1. LuInS2 (space group R-3m): DFT-r2SCAN bulk modulus B0 49 GPa
2. ternary skutterudite Ge₃Ir₂Se₃, (314̄2) face: r2SCAN+rVV10 surface energy 1.4 J/m^2
3. CuSc₂Li (space group F4̄3m): DFT-r2SCAN mass per unit volume 3.83 g/cc, formation energy with respect to competing phases 324 meV atom⁻¹, E_coh per atom 3.21 eV atom⁻¹, D(EF) 0.15 per eV per atom
4. Ti₂Cr₂Ni₂O₉ (space group P3̄c1): r2SCAN+U shear modulus of elasticity 93 GPa, modulus of elasticity 245 GPa
5. NbTiO₃N (space group P2₁): DFT-r2SCAN r2SCAN-calculated ε_inf 7.87
6. PdHg (space group P63/mmc): DFT-r2SCAN formation energy per atom -0.1 eV atom⁻¹; vs experiment: PdHg (P4/mmm): formation enthalpy -11.3 kcal/mol
7. Nb₂Ta₄C₅ (space group C2/m): DFT-r2SCAN mass per unit volume 12.15 g/cc, formation energy with respect to competing phases 5 meV atom⁻¹, E_coh per atom 8.23 eV atom⁻¹, D(EF) 0.33 per eV per atom
8. ordered Ge₀.₂Si₀.₈C (space group I4̄), (001) face: DFT-r2SCAN (remark: may be polar) surface energy 3.4 J/m^2
9. TcF4 (space group I4/mmm), temperature: 300: r2SCAN+rVV10 (remark: without scattering by spins) r2SCAN Boltzmann-transport lattice thermal conductivity κl along the best-conducting direction at 300 K 9.77 W/m·K, lattice contribution to the thermal conductivity at 300 K (directional average, single isotope per element, r2SCAN + BTE) 7.48 W/m·K, r2SCAN-BTE κl ∥ a at 300 K 9.77 W/m·K, lattice contribution to the thermal conductivity along b at 300 K (Boltzmann transport, r2SCAN meta-GGA) 9.77 W/m·K, lattice thermal conductivity along [001] at 300 K obtained by solving the BTE with r2SCAN force constants 2.89 W/m·K
10. HgAs₂ (space group P4₃2₁2): DFT-r2SCAN volume per atom 26 Å³/atom
11. antiperovskite InLa₃O (space group Pm3̄m), (111) face: DFT-r2SCAN WF 3.2 eV
12. ErTaO4 (space group P2/c), (11-1) surface: DFT-r2SCAN surface energy 1.0 J/m^2